Relaxed structures from a DFT study of randomly placed Hf atoms on W sites in W (Im-3m); 3.0 per 100 lattice sites

They can include metastable forms, forms that only their symmetry keeps from distorting, and reference structures, such as a clean host or a free molecule. Many lattices were held, and may come from another functional. Learned potentials proposed many of the starting structures, and made any amorphous part.

A periodic cell (6 Hf and 194 W atoms), relaxed in PBEsol with the lattice free:
200
Lattice="-3.1426 -6.2975 -12.6049 3.1445 -12.5944 6.3018 -14.1792 -1.5762 4.7372" pbc="T T T"
W -4.712 -7.874 -11.027
W -6.283 -9.445 -9.457
W -6.286 -6.296 -9.45
W -3.143 -6.297 -9.453
W -3.146 -9.447 -9.444
W -1.577 -14.169 -7.875
W -7.862 -11.017 -7.883
W -4.715 -11.022 -7.881
W -1.571 -11.02 -7.874
W -7.857 -7.866 -7.874
W -4.719 -7.873 -7.876
W -1.575 -7.87 -7.87
W -4.719 -4.723 -7.876
W -14.2 -7.853 -7.84
W -10.997 -7.858 -7.84
W -0.007 -18.885 -6.302
W -6.295 -15.744 -6.295
W -3.148 -15.744 -6.301
W -12.604 -12.603 -6.279
W -9.47 -12.617 -6.321
W -6.273 -12.617 -6.321
W -3.139 -12.595 -6.299
W -12.61 -9.452 -6.279
W -15.757 -9.444 -6.276
W -9.466 -9.425 -6.307
W -6.273 -9.425 -6.322
W -3.141 -9.448 -6.3
W -12.602 -6.301 -6.283
W -9.442 -6.298 -6.294
W -6.296 -6.293 -6.3
W -3.148 -6.3 -6.301
W -7.871 -17.307 -4.725
W -4.714 -17.312 -4.724
W -1.572 -17.32 -4.726
W -14.178 -14.172 -4.709
W -11.031 -14.174 -4.726
W -7.871 -14.174 -4.726
W -4.716 -14.172 -4.729
W -1.577 -14.169 -4.724
W -14.182 -11.023 -4.7
W -11.033 -11.024 -4.709
Hf -7.873 -11.021 -4.725
W -4.713 -11.018 -4.729
W -1.57 -11.019 -4.727
W -14.177 -7.88 -4.71
W -11.029 -7.874 -4.711
W -7.869 -7.866 -4.721
W -4.713 -7.865 -4.727
W -1.571 -7.87 -4.722
W -7.862 -4.724 -4.728
W -4.719 -4.723 -4.724
W -1.577 -4.723 -4.733
W -9.453 -15.741 -3.153
W -6.294 -15.74 -3.153
W -3.149 -15.741 -3.151
W -0.007 -15.742 -3.151
W -3.143 -12.594 -3.155
W -0.007 -12.595 -3.152
W 0.001 -9.453 -3.151
W -3.14 -9.448 -3.156
W -9.452 -6.292 -3.152
W -3.155 -6.299 -3.151
W -6.297 -3.155 -3.158
W -3.155 -3.15 -3.151
W -9.477 -18.868 -3.127
W -6.273 -18.862 -3.125
W -12.611 -15.743 -3.148
W -12.61 -12.599 -3.136
W -9.474 -12.611 -3.128
W -6.275 -12.616 -3.13
W -12.611 -9.452 -3.138
W -9.472 -9.424 -3.121
W -6.274 -9.426 -3.133
W -15.752 -6.298 -3.144
W -12.604 -6.305 -3.138
W -6.3 -6.293 -3.148
W -14.184 -17.318 -1.566
W -11.052 -17.332 -1.589
W -7.852 -17.329 -1.587
W -4.716 -17.317 -1.576
W -14.182 -14.172 -1.563
W -7.851 -14.151 -1.586
W -4.716 -14.176 -1.582
W -1.577 -14.169 -1.574
W -11.048 -14.147 -1.591
W -14.178 -11.024 -1.562
W -11.033 -11.015 -1.561
W -7.879 -11.016 -1.569
W -4.716 -11.022 -1.576
W -1.566 -11.024 -1.581
W -14.177 -7.875 -1.572
W -11.024 -7.872 -1.574
W -7.872 -7.869 -1.565
W -4.724 -7.868 -1.582
W -1.582 -7.881 -1.574
W -14.176 -4.725 -1.566
W -11.025 -4.723 -1.577
W -7.874 -4.731 -1.585
W -4.728 -4.72 -1.575
W -1.585 -4.726 -1.575
W -1.584 -1.57 -1.574
W -12.61 -18.901 0.011
W -6.294 -15.751 0.001
W -12.614 -15.747 0.013
Hf -9.454 -15.743 0.008
W -3.144 -15.749 0.001
W 0.001 -15.744 0.001
W -12.611 -12.592 0.011
W -9.462 -12.587 0.015
W -6.319 -12.612 -0.014
W -3.126 -12.616 -0.022
W 0.005 -12.595 -0.002
W -12.607 -9.451 0.005
W 0.004 -9.451 0
W -9.462 -9.446 0.012
W -6.325 -9.423 -0.013
W -3.129 -9.424 -0.021
W -12.604 -6.297 0.006
W -9.449 -6.311 -0.007
W -6.301 -6.297 0.001
W -3.157 -6.29 0.001
W -0.023 -6.319 0.024
W -9.477 -3.175 -0.023
W -6.274 -3.167 -0.028
W -3.148 -3.148 0.001
W -0.03 -3.128 0.024
W -11.035 -4.73 1.538
W -11.052 -17.342 1.605
W -7.856 -17.339 1.603
W -7.861 -14.153 1.602
W -4.718 -14.175 1.57
W -1.568 -14.174 1.573
W 1.57 -14.171 1.578
W -11.055 -14.15 1.605
W -11.035 -11.023 1.585
W -7.885 -11.016 1.586
Hf -4.725 -11.019 1.577
W -1.568 -11.02 1.577
W -14.201 -7.896 1.563
W -11.008 -7.902 1.561
W -7.874 -7.875 1.583
W -4.722 -7.866 1.575
W -1.57 -7.865 1.576
W -7.847 -4.751 1.556
W -14.21 -4.703 1.563
W -4.713 -4.726 1.573
W -1.578 -4.722 1.58
Hf -7.857 -1.555 1.562
W -4.708 -1.575 1.574
W -6.295 -6.303 3.148
W -3.15 -6.292 3.148
W -12.613 -15.745 3.17
W -9.458 -15.744 3.164
W -6.299 -15.749 3.152
W -12.605 -12.601 3.16
W -9.463 -12.593 3.166
W -6.328 -12.618 3.168
W -3.131 -12.619 3.167
W 0.002 -12.596 3.15
W -12.611 -9.459 3.161
W -9.462 -9.455 3.158
W -6.326 -9.429 3.178
W -3.129 -9.425 3.176
W 0.006 -9.447 3.151
Hf -12.611 -6.305 3.163
W -9.449 -6.311 3.157
W -0.004 -6.298 3.161
Hf -9.47 -3.167 3.178
W -6.27 -3.169 3.171
W -12.619 -3.142 3.164
W -11.032 -14.171 4.741
W -7.886 -14.168 4.726
W -4.727 -14.173 4.719
W -1.574 -14.167 4.718
W -11.033 -11.029 4.735
W -7.884 -11.022 4.738
W -4.726 -11.013 4.732
W -1.572 -11.018 4.734
W 1.57 -11.019 4.728
W -7.871 -7.882 4.733
W -4.725 -7.867 4.728
W -1.58 -7.872 4.726
W -11.008 -7.902 4.761
W -7.857 -4.754 4.756
W -11.037 -4.729 4.789
W -9.473 -15.74 6.304
W -12.604 -12.599 6.312
W -9.466 -12.593 6.314
W -6.328 -12.57 6.283
W -3.128 -12.57 6.286
W 0.002 -12.593 6.302
W -12.607 -9.453 6.319
W -9.46 -9.449 6.31
W -6.307 -9.444 6.31
W -12.609 -6.299 6.322
W -11.043 -14.165 7.887
W -7.913 -14.14 7.863
W -11.032 -11.02 7.888
W -7.887 -11.01 7.882
W -9.473 -12.587 9.466

A periodic cell (6 Hf and 194 W atoms), relaxed in PBEsol with the lattice free:
200
Lattice="0.0064 -6.2944 -12.6061 -12.606 -6.2956 3.1585 -6.2998 12.5924 -6.3017" pbc="T T T"
W -7.891 4.705 -17.355
W -12.599 0.013 -15.753
W -9.454 0.01 -15.752
W -9.453 3.148 -15.757
W -6.297 3.149 -15.76
W -12.6 3.151 -15.754
Hf -6.294 6.3 -15.755
W -17.304 -1.59 -14.197
W -14.169 -1.566 -14.171
W -11.028 -1.571 -14.177
W -7.88 -1.573 -14.179
Hf -4.719 -1.574 -14.182
W -17.304 1.599 -14.199
W -14.171 1.58 -14.178
W -11.024 1.577 -14.181
W -7.878 1.577 -14.184
W -4.718 1.581 -14.181
W -11.032 4.724 -14.177
W -7.895 4.705 -14.161
W -12.588 -6.296 -12.593
W -6.31 -3.172 -12.583
W -3.118 -3.171 -12.584
W -15.747 -3.142 -12.593
W -12.606 -3.147 -12.597
W -9.455 -3.147 -12.605
W -15.742 0.004 -12.602
W -12.597 0.002 -12.602
W -9.455 0.01 -12.615
W -6.319 0.021 -12.589
W -3.123 0.022 -12.581
W -15.746 3.155 -12.6
W -12.598 3.152 -12.604
W -9.448 3.156 -12.615
W -6.299 3.151 -12.61
W -9.454 6.3 -12.6
W -6.297 6.3 -12.595
W -1.591 -4.699 -11.052
W -14.165 -7.87 -11.021
W -11.019 -7.876 -11.025
W -7.871 -7.874 -11.027
W -4.727 -7.868 -11.027
W -14.175 -4.716 -11.019
W -11.044 -4.744 -11.044
W -7.847 -4.746 -11.048
W -4.72 -4.726 -11.022
W -17.306 -1.587 -10.998
W -14.175 -1.571 -11.025
W -11.046 -1.551 -11.046
W -7.854 -1.558 -11.048
W -4.711 -1.575 -11.02
W -17.305 1.601 -11.003
W -14.172 1.577 -11.029
W -11.03 1.582 -11.04
W -7.872 1.581 -11.043
W -4.716 1.581 -11.029
W -14.175 4.724 -11.026
W -11.024 4.726 -11.03
W -7.872 4.73 -11.034
W -4.723 4.725 -11.022
W -7.875 7.873 -11.022
W -12.591 -9.439 -9.453
W -6.295 -6.301 -9.451
W -3.153 -6.294 -9.453
W -15.747 0.005 -9.452
W -12.611 0.009 -9.456
W -9.468 -0.02 -9.478
W -6.263 -0.021 -9.471
W -15.756 3.151 -9.457
W -12.617 3.153 -9.463
W -9.475 3.177 -9.483
W -6.27 3.171 -9.482
W -12.601 6.298 -9.45
W -9.452 6.312 -9.457
W -6.307 6.305 -9.451
W -6.305 9.447 -9.454
W -9.448 -9.447 -9.447
W -12.597 -6.3 -9.447
W -9.449 -6.309 -9.448
Hf -9.449 -3.158 -9.449
W -6.289 -3.156 -9.443
W -15.756 -3.139 -9.448
W -12.609 -3.145 -9.446
W -3.146 -3.143 -9.446
W -3.134 -0.001 -9.446
W -14.167 -7.865 -7.865
W -11.023 -7.868 -7.872
W -7.877 -7.874 -7.874
W -14.181 -4.724 -7.87
W -7.851 -4.749 -7.853
W -4.721 -4.724 -7.874
W -1.592 -4.698 -7.856
W -14.186 -1.58 -7.878
W -4.709 -1.581 -7.872
W -1.568 -1.569 -7.875
W -17.335 1.577 -7.871
W -14.188 1.577 -7.882
W -11.05 1.559 -7.903
Hf -7.853 1.561 -7.896
W -4.707 1.572 -7.877
W -17.329 4.724 -7.872
W -14.186 4.732 -7.879
W -4.716 4.724 -7.88
W -11.056 4.752 -7.894
W -7.854 4.757 -7.9
W -11.027 7.876 -7.875
W -7.88 7.883 -7.874
W -4.734 7.875 -7.878
W -11.047 -4.745 -7.848
W -11.053 -1.566 -7.85
W -7.852 -1.567 -7.85
W -12.599 -9.433 -6.296
W -12.598 -6.292 -6.299
W -9.451 -6.302 -6.291
W -6.302 -6.294 -6.299
W -15.744 -3.154 -6.298
W -12.604 -3.155 -6.289
W -9.447 -3.16 -6.289
W -6.29 -3.156 -6.293
W -3.144 -3.147 -6.301
W -15.778 -0.02 -6.32
W -12.594 -0.027 -6.32
W -9.469 -0.025 -6.27
W -6.27 -0.029 -6.278
W -3.139 -0.003 -6.3
W -3.137 3.14 -6.308
W -15.78 3.174 -6.32
W -12.595 3.171 -6.322
Hf -9.464 3.171 -6.281
W -6.267 3.172 -6.284
W -15.755 6.304 -6.298
W -12.61 6.311 -6.3
W -9.453 6.315 -6.3
W -6.302 6.31 -6.308
W -6.307 9.444 -6.308
W -9.452 9.451 -6.3
W -11.025 -7.861 -4.721
W -14.172 -4.725 -4.717
W -11.025 -4.722 -4.713
W -7.876 -4.723 -4.716
W -4.725 -4.721 -4.725
W -14.175 -1.583 -4.722
W -11.021 -1.586 -4.714
W -7.874 -1.585 -4.71
W -4.725 -1.574 -4.724
W -1.573 -1.573 -4.726
Hf -14.188 1.576 -4.719
W -11.047 1.553 -4.695
W -7.847 1.551 -4.693
W -4.71 1.57 -4.723
W -1.57 1.571 -4.725
W -17.336 4.73 -4.727
W -14.187 4.734 -4.721
W -4.719 4.723 -4.735
W -11.051 4.756 -4.698
W -7.859 4.752 -4.702
W -14.18 7.875 -4.723
W -11.029 7.881 -4.723
W -7.878 7.875 -4.725
W -4.73 7.87 -4.727
W -3.149 -3.146 -3.15
W -3.15 -0.007 -3.151
W -6.317 3.122 -3.16
W -3.124 3.124 -3.172
W -15.749 6.304 -3.152
W -6.325 6.316 -3.173
W -12.602 -9.438 -3.14
W -12.6 -6.296 -3.148
W -9.449 -6.298 -3.145
W -12.601 -3.154 -3.141
W -9.452 -3.151 -3.141
W -6.301 -3.15 -3.147
W -15.776 -0.021 -3.128
W -12.58 -0.021 -3.122
W -9.444 -0.008 -3.133
W -6.299 -0.011 -3.14
W -9.454 3.148 -3.137
W -15.781 3.173 -3.122
W -12.591 3.174 -3.12
W -11.029 -4.722 -1.568
W -7.879 -4.719 -1.57
W -14.175 -1.581 -1.568
W -11.027 -1.576 -1.57
W -7.877 -1.576 -1.569
W -4.724 -1.579 -1.573
W -1.575 -1.572 -1.582
W -14.181 1.574 -1.558
W -11.025 1.573 -1.563
W -7.881 1.568 -1.568
W -4.725 1.564 -1.571
W -1.568 1.568 -1.582
W -12.604 -6.295 0.003
W -12.596 -3.148 0.007
W -9.452 -3.15 0.009
W -6.302 -3.146 0.004
W -15.731 0.023 -0.006
W -9.452 -0.008 0.003
W -6.303 -0.009 0.004
W -3.158 -0.006 -0.004
W -0.001 0.001 -0.009
W -11.03 -4.721 1.575

A periodic cell (6 Hf and 194 W atoms), relaxed in PBEsol with the lattice free:
200
Lattice="-0.0002 12.5963 6.2972 0.0001 6.3005 -12.5991 -15.749 0.0001 0.0002" pbc="T T T"
W -12.6 6.302 -12.589
W -9.449 6.3 -12.59
W -3.149 6.299 -12.597
W 0 6.3 -12.597
W -14.173 7.875 -11.027
W -11.025 7.874 -11.022
W -7.877 7.876 -11.025
W -4.724 7.883 -11.017
W -1.572 7.879 -11.018
W -9.451 6.309 -9.453
W -12.592 12.59 -9.451
W -9.45 12.591 -9.451
W -15.742 6.308 -9.448
W -12.597 6.303 -9.445
W -6.307 6.31 -9.448
W -3.15 6.309 -9.449
W -12.598 9.448 -9.448
W -6.3 9.45 -9.448
W -3.149 9.446 -9.446
W 0.001 9.446 -9.447
W -9.451 9.45 -9.447
W -15.725 12.575 -9.428
W -3.171 12.574 -9.43
W -14.173 4.725 -7.873
W -11.048 4.751 -7.898
W -7.862 4.756 -7.896
W -4.74 4.758 -7.858
W -1.549 4.75 -7.859
W -14.172 7.876 -7.877
W -11.026 7.881 -7.878
W -7.877 7.884 -7.878
W -4.724 7.886 -7.875
W -1.573 7.881 -7.876
W -14.173 11.025 -7.88
W -11.026 11.022 -7.877
W -7.877 11.026 -7.885
W -4.723 11.024 -7.885
W -1.573 11.018 -7.871
W -14.167 14.172 -7.871
W -11.025 14.165 -7.871
W -7.879 14.173 -7.884
W -4.731 14.17 -7.887
W -1.572 14.171 -7.876
W -15.74 3.153 -6.299
W -12.605 3.157 -6.3
Hf -9.456 3.16 -6.297
W -6.306 3.156 -6.295
W -3.149 3.151 -6.3
W -12.605 6.306 -6.299
W -9.449 6.31 -6.3
W -6.294 6.304 -6.3
W -3.148 6.313 -6.301
W -0.002 6.299 -6.302
W -6.3 9.442 -6.305
W -0.001 9.447 -6.302
W -12.598 9.45 -6.301
W -9.45 9.453 -6.301
W -3.149 9.452 -6.302
W -12.6 12.598 -6.304
W -9.456 12.597 -6.31
W -6.299 12.599 -6.309
W -3.144 12.593 -6.307
W 0.001 12.598 -6.295
W -15.744 15.749 -6.301
W -12.598 15.747 -6.297
W -9.451 15.746 -6.298
W -3.151 15.745 -6.303
W -6.306 15.755 -6.316
W -7.9 11.002 -4.753
W -4.703 10.996 -4.752
W -7.905 14.193 -4.757
W -4.725 14.173 -4.775
W -14.172 4.728 -4.723
W -4.741 4.75 -4.737
W -11.047 4.751 -4.703
W -7.86 4.751 -4.7
W -1.55 4.752 -4.74
W -14.173 7.875 -4.726
W -11.026 7.882 -4.728
W -7.877 7.876 -4.725
W -4.724 7.875 -4.728
W -1.573 7.883 -4.729
W -14.173 11.022 -4.731
W -11.031 11.023 -4.731
W -1.567 11.018 -4.729
W -14.166 14.171 -4.726
W -11.032 14.171 -4.734
W -1.544 14.151 -4.749
W -14.167 17.321 -4.724
W -11.026 17.321 -4.73
W -7.884 17.328 -4.731
W -1.551 17.346 -4.749
W -4.746 17.351 -4.75
W -15.742 6.303 -3.16
W -12.598 6.298 -3.15
W -6.306 6.301 -3.153
W -3.15 6.304 -3.157
W -15.747 9.447 -3.16
W -12.6 9.447 -3.159
W -9.457 9.442 -3.159
W -6.302 9.439 -3.151
W -3.144 9.443 -3.159
W -12.599 12.599 -3.16
W -9.458 12.592 -3.166
Hf -6.303 12.592 -3.154
W -3.142 12.593 -3.153
W -15.741 15.751 -3.154
W -12.602 15.75 -3.158
W -9.457 15.753 -3.159
W -6.302 15.755 -3.159
Hf -3.144 15.752 -3.154
W -15.741 3.15 -3.146
W -6.303 3.149 -3.141
W -12.602 3.155 -3.142
W -9.453 3.156 -3.14
Hf -3.147 3.152 -3.146
W -9.452 6.304 -3.144
W -15.74 12.593 -3.149
W -14.166 1.576 -1.576
W -11.026 1.582 -1.561
W -7.885 1.576 -1.566
W -14.166 4.726 -1.574
W -11.026 4.725 -1.567
W -7.883 4.724 -1.567
W -1.55 4.742 -1.556
W -14.166 7.874 -1.579
W -11.024 7.867 -1.582
W -7.879 7.865 -1.575
W -4.731 7.873 -1.581
W -1.572 7.88 -1.584
W -14.179 11.021 -1.583
W -11.033 11.014 -1.585
W -7.894 10.99 -1.561
W -4.7 10.995 -1.555
W -1.568 11.022 -1.585
W -14.173 14.171 -1.577
W -11.055 14.157 -1.604
W -7.884 14.173 -1.577
W -1.543 14.151 -1.562
W -4.748 1.554 -1.549
W -1.549 1.554 -1.549
W -4.747 4.747 -1.55
W -4.718 14.172 -1.537
W -6.3 0.003 0.002
W -15.742 3.142 0.009
W -12.598 3.149 0.005
W -9.451 3.149 0.007
W -6.306 3.15 0.01
W -3.149 3.144 0.01
W -15.726 6.274 -0.024
W -12.593 6.29 -0.002
W -9.45 6.291 0.002
W -6.306 6.296 -0.002
W -3.172 6.28 -0.018
W -12.615 9.421 -0.026
W -9.427 9.421 -0.026
W -6.3 9.441 0.004
W -15.733 9.47 -0.026
W -3.171 9.465 -0.025
W -12.629 12.613 -0.025
W -9.432 12.614 -0.02
W -6.288 12.595 0.006
W -3.143 12.591 0.003
W -0.007 12.604 -0.001
W -14.167 4.717 1.574
W -11.025 4.718 1.577
W -7.878 4.721 1.573
W -4.73 4.719 1.579
W -1.573 4.715 1.581
W -14.171 7.866 1.577
W -11.024 7.863 1.575
W -7.874 7.864 1.574
W -4.731 7.869 1.572
Hf -1.574 7.869 1.573
W -14.174 11.026 1.574
Hf -11.024 11.016 1.573
W -7.871 11.015 1.582
W -4.728 11.019 1.579
W -1.575 11.022 1.571
W -14.178 14.18 1.573
W -11.047 14.156 1.597
W -7.858 14.159 1.605
W -4.741 14.151 1.567
W -1.551 14.153 1.559
W -6.307 6.297 3.146
W -6.301 9.445 3.146
W -3.151 12.596 3.15
W 0.001 12.597 3.15
W -12.615 9.422 3.171
W -9.429 9.422 3.17
W -15.731 9.467 3.169
W -3.171 9.465 3.168
W -12.62 12.617 3.172
W -9.429 12.612 3.179
W -6.301 12.591 3.15
W -14.18 11.019 4.73
W -11.027 11.021 4.729
W -7.871 11.021 4.73
W -4.723 11.014 4.719
W -1.573 11.021 4.723
